DFT results

Q: What does r²SCAN+rVV10//rev-vdW-DF2 give for the reaction Ru(acac)2(CO)2* → Ru(acac)(CO)2* + acac* on Ru(0001) precovered with 4.4 C2H5 per nm² (1.59 nm² cell, acac: acetylacetonate) (remark: the same calculation in rev-vdW-DF2 missed its lab check on clean surfaces' barriers; the layer rearranges into a higher form than its reference, and a lower one may exist; the search may have missed a lower arrangement of the layer; a lower path may have been missed)?
A: The barrier height from the adsorbed reactant to the transition state is 1.69 eV.